DFT results

Fe2NiC in Cc by PBE -> net magnetic moment μ 0.88 μB per atom
SnSi5 in Pm by PBEsol -> atomic volume 22.1 Å^3/atom
RuO2 in P42/mnm, (100) surface, 6.7 Å film by PBEsol -> DOS within ~0.2 eV of EF 0.686 states/eV per atom
KHS in P21/m, (010) slab, 9.7-Å-thick slab by PBEsol -> surface formation energy 0.23 J/m2
RuZnB4 in Pmm2, (110) slab, 9.8-Å-thick slab by optB86b-vdW -> DOS within ~0.2 eV of EF 0.253 states/eV per atom
MgAu2PbSn2 in R3m by PET-MAD-S 1.6 (machine-learned potential) -> C44 21.74 GPa
SiO2 in C2, substitutional N on the O site (N_O) (site 5 of 5), 6.25% N doping by r2SCAN -> net spin magnetisation per cell 1 μB
CoNiGeSi in P21/m by PBE (remark: doubtful: it includes the strain energy of another functional's geometry) -> heat of formation -0.32 eV per atom
Bi2InSbS2Te4, sheet by LAK (remark: doubtful) -> valence band maximum below the vacuum level 5.32 eV
Ga2AlN3 in Pm by PBEsol -> heat of formation -0.87 eV per atom
millerite (NiS) in R3m, (11-20) surface, 4.7 Å film by PBEsol -> average nearest-neighbor distance 2.187 Å, distance between the top and bottom atomic planes of the slab 3.316 Å, minimum atomic pair distance r_min 2.184 Å
Bi2GeO5 in Cmc21, substitutional Sb on the Ge site (Sb_Ge), substitution level 1/4 by mBJ -> net spin magnetisation per cell 1 μB, largest local magnetic moment (spin contribution) 0.231 μB
CuPt-ordered Ga2PAs in R3m, Ge substituting for Ga (next to 3 As and 1 P), 1 in 14 by PBE -> substitution energy 1.41 eV
CuZn2InSe4 in Fmm2 by PBEsol -> atomic volume 23.2 Å^3/atom
Y2Lu2SO5 in C2 by r2SCAN -> average distance d_avg from O to the 4 nearest atoms 2.324 Å, average distance d_avg from S to the 4 nearest atoms 2.648 Å
NbMo5 in P2/m, (100) slab, 8.3-Å-thick slab by r2SCAN -> surface formation energy 3.31 J/m2